Simulation summary

formula, symmetry, functional, remark, "E_mix (ref. SiSe₂F₅ and SiS₂F₅, both C2/m) [meV per atom]"
monoclinic F₅SSeSi, "Cm, No. 8", MS-B86bl, doubtful: it includes the strain energy of another functional's geometry, -11.30